Simulation summary

Si<sub>3</sub>N<sub>4</sub>(10-10) [P6<sub>3</sub>/m] covered by CaAg(001) [Cmcm] by r²SCAN+rVV10 with HSE06 band edges (remark: this method failed a lab check: a barrier's change between two metals on one substrate) → electron barrier 3.67 eV, hole barrier 2.12 eV
Pnma HfSi(210) on I-42d CuBS2(101) by r²SCAN+rVV10 with HSE06 band edges (remark: this method failed a lab check: a barrier's change between two metals on one substrate) → electron barrier 1.76 eV, hole barrier 0.976 eV
KNb0.75Sb0.25O3/NaTa0.25Nb0.75O3 on BaTiO3(001) by a dielectric-dependent hybrid with spin–orbit coupling (remark: this method failed a lab check: barrier for electrons) → electron barrier from the first layer into the second 0.227 eV
CaSnO<sub>3</sub>(0001) [R-3] covered by NbIr(101) [P4/mmm] by r²SCAN+rVV10 with HSE06 band edges (remark: this method failed a lab check: a barrier's change between two metals on one substrate) → electron barrier -0.190 eV, hole barrier 4.99 eV